Computed values

* titanium nickel germanide (Ti2Ni3Ge) (P63/mmc, hexagonal), (11-22) face: r2SCAN surface energy 2.17 J/m²
* cadmium bismuth antimonide (Cd3Bi4Sb2) (P-1, triclinic), (100) face: r²SCAN+rVV10 surface energy 0.46 J/m²
* Hf-Ag compound HfAg (Cmcm, orthorhombic), (111) face: r2SCAN surface energy 1.40 J/m²
* Ti-Ni-Cu compound TiNi2Cu (Pmmn, orthorhombic), (100) face, spin polarisation off: r²SCAN+rVV10 surface energy 2.39 J/m²
* silver cadmium gallium sulfide (AgCd2GaS4) (Pmn21, orthorhombic), (010) face: r²SCAN+rVV10 surface energy 0.52 J/m²
* calcium lanthanum nitride (CaLa4N4) (I4/m, tetragonal), (101) face: PBEsol surface energy 0.70 J/m²
* yttrium silicide (Y3Si2) (P4/mbm, tetragonal), (110) face: r2SCAN surface energy 1.36 J/m²
* Ti-Zn-Al compound Ti4ZnAl11 (P4/mmm, tetragonal), (113) face: r2SCAN surface energy 1.35 J/m²
* ZnGaPS (R3m), (01-15) surface: r²SCAN+rVV10 (remark: may be polar) surface energy 1.15 J/m²
* copper(I) tetracyanoborate(111) (P-43m, cubic): r²SCAN+rVV10 (remark: may be polar) surface energy 0.48 J/m²
* magnesium zirconium nitride (MgZr3N4) (Pm-3m, cubic), (100) face: r2SCAN surface energy 1.51 J/m²
* copper germanium sulfide(010) (Imm2, orthorhombic): r2SCAN surface energy 0.38 J/m²
* Ge1 Hf3 N2(10-12) (P63/mmc, hexagonal): r2SCAN surface energy 1.78 J/m²
* AgCu2PSe4 (I-42m), (001) surface: r²SCAN+rVV10 surface energy 0.45 J/m²
* copper gallium selenide (CuGa5Se8) (C2, monoclinic), (20-1) face: r²SCAN+rVV10 surface energy 0.55 J/m²
* molybdenum oxide (Mo9O26) (P2/c, monoclinic), (100) face: r2SCAN surface energy 1.03 J/m²
* yttrium copper germanide (Y3CuGe3) (Imm2, orthorhombic), (112) face: r2SCAN surface energy 1.03 J/m²
* zinc indium aluminum telluride (ZnInAlTe4) (I-4, tetragonal), (100) face: r²SCAN+rVV10 surface energy 0.52 J/m²
* scandium molybdenum silicide (ScMoSi) (P-62m, hexagonal), (21-30) face: r2SCAN surface energy 2.09 J/m²
* Rb-Au-Bi compound RbAu2Bi4 (P42/mnm, tetragonal), (001) face: r²SCAN+rVV10 surface energy 0.48 J/m²
* Zr2O (Pbcn), (120) surface: r2SCAN surface energy 1.99 J/m²
* rubidium silver copper telluride (RbAg2CuTe2) (C2/m, monoclinic), (11-1) face: r²SCAN+rVV10 surface energy 0.45 J/m²
* Co-Pt compound Co7Pt3 (C2/m, monoclinic), (11-2) face: r²SCAN+rVV10 surface energy 2.30 J/m²
* Nb3Ge2 (P4/mbm), (100) surface: PBEsol surface energy 2.06 J/m²
* niobium gallium carbide (Nb4GaC2) (P63/mmc, hexagonal), (20-21) face: r2SCAN surface energy 2.44 J/m²
* thorium aluminum carbide (ThAl4C4) (P-3m1, trigonal), (0001) face: r2SCAN surface energy 1.30 J/m²
* CaLa2Te4 (I-42d), (001) surface: r²SCAN+rVV10 surface energy 0.68 J/m²
* ordered Hf0.25Ti0.75(20-21) (P6/mmm, hexagonal): r²SCAN+rVV10 surface energy 2.18 J/m²
* thorium nickel germanide (ThNi2Ge2) (I4/mmm, tetragonal), (001) face, spin polarisation off: r2SCAN surface energy 1.60 J/m²
* magnesium rhodium germanide (Mg5Rh6Ge) (Immm, orthorhombic), (100) face: r2SCAN surface energy 1.72 J/m²
* Nd-Mg compound NdMg12 (I4/mmm, tetragonal), (411) face: r2SCAN surface energy 0.90 J/m²
* Sc3SnN2 (P63/mmc), (0001) surface: r2SCAN surface energy 1.98 J/m²